{"formula": "Al3LaO8Sn2", "sg": "Pn-3m", "xc": "r2SCAN", "density [g/cm³]": 4.41, "energy above competing phases [meV/atom]": 93, "cohesive energy [eV/atom]": 5.92}
{"formula": "YMnGa", "sg": "Pnma", "xc": "r2SCAN", "density [g/cm³]": 5.76, "energy above competing phases [meV/atom]": 8, "cohesive energy [eV/atom]": 3.91, "states at Fermi level [per eV per atom]": 0.31}